First-principles data

Compound & Symmetry & Case & Method & Remark & Result \\
\hline
Ba$_6$NiCu & P$\bar{3}$1c, No. 163 & - & SevenNet-l3i5 (machine-learned potential) & - & G$_{VRH}$ 10.03 GPa; Young's modulus (Voigt–Reuss–Hill average) 26.78 GPa; single-crystal elastic constant C11 39.28 GPa; single-crystal elastic constant C12 18.12 GPa; single-crystal elastic constant C13 21.50 GPa; single-crystal elastic constant C33 44.07 GPa \\
YPt$_2$Si & Pnma, No. 62 & - & HSE06 hybrid DFT & - & near-Fermi-level density of states (DOS, window half-width ≈ 0.4 eV) 0.292 states/eV per atom \\
RbAgO$_2$(100) surface & C2/c, No. 15 & 6.5 Å film & HSE06 hybrid DFT & - & calculated direct band gap 3.351 eV \\
CsNa$_2$TaS$_4$(100) surface & I$\bar{4}$2m, No. 121 & 14.4 Å film & DFT-LDA & doubtful: it includes the strain energy of another functional's geometry & surface formation energy 0.27 J m⁻² \\